DFT results

Li2MgGa (P4/nmm)
functional: r2SCAN, for the best-conducting or the mean polarisation
lowest plasmon energy (best-conducting or mean polarization): 1.77 eV

Li5Ti8O16 (P1)
functional: r2SCAN, for the best-conducting or the mean polarisation
remark: above a zero of ε1 at 1.05 eV that is too damped to count
lowest plasmon energy (best-conducting or mean polarization): 10.34 eV

hexagonal magnesium indium germanide Mg3In3Ge2 (#193)
functional: r2SCAN, for the best-conducting or the mean polarisation
lowest plasmon energy (best-conducting or mean polarization): 12.51 eV

CaTaN2 (Fd-3m)
functional: r2SCAN, for the best-conducting or the mean polarisation
lowest plasmon energy (best-conducting or mean polarization): 2.16 eV

orthorhombic gallium germanide Ga8Ge (#69)
functional: r2SCAN, for the best-conducting or the mean polarisation
lowest plasmon energy (best-conducting or mean polarization): 14.56 eV

monoclinic Mg15Ti2O14NF4 (#10)
functional: r2SCAN, for the best-conducting or the mean polarisation
lowest plasmon energy (best-conducting or mean polarization): 1.29 eV

orthorhombic intermetallic MgPdSn (#62)
functional: r2SCAN, for the best-conducting or the mean polarisation
lowest plasmon energy (best-conducting or mean polarization): 14.07 eV

BaMg2Cd4 (Pnma)
functional: r2SCAN, for the best-conducting or the mean polarisation
lowest plasmon energy (best-conducting or mean polarization): 8.67 eV

tetragonal Li4Pd2GeTe (#115)
functional: r2SCAN+rVV10, for the best-conducting or the mean polarisation
remark: above a zero of ε1 at 1.86 eV that is too damped to count
lowest plasmon energy (best-conducting or mean polarization): 14.10 eV

monoclinic Te2Se (#12)
functional: r2SCAN+rVV10, for the best-conducting or the mean polarisation
lowest plasmon energy (best-conducting or mean polarization): 6.16 eV

trigonal Zr2CCl2 (#164)
functional: r2SCAN, for the best-conducting or the mean polarisation
remark: above a zero of ε1 at 2.42 eV that is too damped to count
lowest plasmon energy (best-conducting or mean polarization): 9.94 eV

Sc4CO3 (Pm-3m)
functional: r2SCAN, for the best-conducting or the mean polarisation
lowest plasmon energy (best-conducting or mean polarization): 2.20 eV

rhombohedral rubidium silver oxide Rb10Ag3O4 (#166)
functional: r2SCAN+rVV10, for the best-conducting or the mean polarisation
lowest plasmon energy (best-conducting or mean polarization): 2.10 eV

orthorhombic Tb3PSe2 (#71)
functional: r2SCAN, for the best-conducting or the mean polarisation
lowest plasmon energy (best-conducting or mean polarization): 2.09 eV

rhombohedral Ca2Y2TeSe3 (#166)
functional: r2SCAN, for the best-conducting or the mean polarisation
remark: above a zero of ε1 at 1.25 eV that is too damped to count
lowest plasmon energy (best-conducting or mean polarization): 2.00 eV

LaPtAl3 (I4mm)
functional: r2SCAN, for the best-conducting or the mean polarisation
remark: above a zero of ε1 at 1.28 eV that is too damped to count
lowest plasmon energy (best-conducting or mean polarization): 13.47 eV

cubic intermetallic MgAgSn (#216)
functional: r2SCAN, for the best-conducting or the mean polarisation
lowest plasmon energy (best-conducting or mean polarization): 1.95 eV

orthorhombic sodium calcium niobium oxide NaCaNb2O6 (#31)
functional: r2SCAN, for the best-conducting or the mean polarisation
lowest plasmon energy (best-conducting or mean polarization): 1.69 eV

Bi5Ga2O5F6 (P4/mmm), wavelength: 555, thickness: 200
functional: r2SCAN, for the best-conducting or the mean polarisation
lowest plasmon energy (best-conducting or mean polarization): 0.99 eV

rhombohedral calcium nickel fluoride CaNi8F24 (#155), wavelength: 555, thickness: 200
functional: r2SCAN, for the best-conducting or the mean polarisation
lowest plasmon energy (best-conducting or mean polarization): 2.06 eV

rhombohedral hafnium nitride Hf19N18 (#148), wavelength: 633, thickness: 10
functional: r2SCAN, for the best-conducting or the mean polarisation
remark: above a zero of ε1 at 3.57 eV that is too damped to count
lowest plasmon energy (best-conducting or mean polarization): 18.98 eV

Sm4MgRh (F-43m)
functional: r2SCAN, for the best-conducting or the mean polarisation
lowest plasmon energy (best-conducting or mean polarization): 11.93 eV

cubic intermetallic ScNi4In (#216)
functional: r2SCAN, for the best-conducting or the mean polarisation
remark: above a zero of ε1 at 0.28 eV that is too damped to count
lowest plasmon energy (best-conducting or mean polarization): 13.78 eV

tetragonal lanthanum zinc gallium nitride La2ZnGaN2 (#99)
functional: r2SCAN, for the best-conducting or the mean polarisation
remark: above a zero of ε1 at 2.40 eV that is too damped to count
lowest plasmon energy (best-conducting or mean polarization): 12.67 eV

tetragonal strontium titanium tantalum oxide Sr2TiTaO6 (#87)
functional: r2SCAN, for the best-conducting or the mean polarisation
lowest plasmon energy (best-conducting or mean polarization): 1.65 eV

tetragonal Pb5Po2Te2 (#129)
functional: r2SCAN, for the best-conducting or the mean polarisation
remark: above a zero of ε1 at 0.29 eV that is too damped to count
lowest plasmon energy (best-conducting or mean polarization): 13.91 eV

orthorhombic scandium hafnium nitride Sc2Hf5N8 (#71)
functional: r2SCAN, for the best-conducting or the mean polarisation
lowest plasmon energy (best-conducting or mean polarization): 1.67 eV

SrPd2Al2 (I4/mmm), wavelength: 633, thickness: 10
functional: PBEsol, for the best-conducting or the mean polarisation
remark: above a zero of ε1 at 3.92 eV that is too damped to count
lowest plasmon energy (best-conducting or mean polarization): 12.58 eV

trigonal intermetallic Ca9Pd (#162)
functional: r2SCAN, for the best-conducting or the mean polarisation
lowest plasmon energy (best-conducting or mean polarization): 4.01 eV

orthorhombic intermetallic CaAl (#63)
functional: r2SCAN, for the best-conducting or the mean polarisation
remark: above a zero of ε1 at 4.30 eV that is too damped to count
lowest plasmon energy (best-conducting or mean polarization): 11.80 eV

La2Ge3Te5Se5 (Pmn21), wavelength: 633, thickness: 10
functional: r2SCAN, for the best-conducting or the mean polarisation
remark: above a zero of ε1 at 2.14 eV that is too damped to count
lowest plasmon energy (best-conducting or mean polarization): 16.57 eV

orthorhombic Sc3CO2 (#71)
functional: r2SCAN, for the best-conducting or the mean polarisation
lowest plasmon energy (best-conducting or mean polarization): 1.84 eV